In2AsP(110)/Sb interface
functional: r2SCAN meta-GGA
specific interface energy γ_i: 0.56 J/m²

Ru(0001) on top of Al2SiO5(001)
functional: r²SCAN+rVV10 with HSE06 band edges
φ_Bn: 3.87 eV